First-principles data

DFT (r2SCAN) gives tetragonal ZnRh₄La₂Sb₃ (space group P-4m2) a bulk modulus of 123 GPa. DFT (r2SCAN) gives hexagonal Al₅SrBa₄Ge (space group P-6m2) a bulk modulus of 34 GPa. DFT (r2SCAN) gives Ag2MnCr2S6 (space group C2/m) a bulk modulus of 45 GPa. DFT (r2SCAN) predicts that orthorhombic Ca₃Si (space group Pnma) has a bulk modulus of 27 GPa.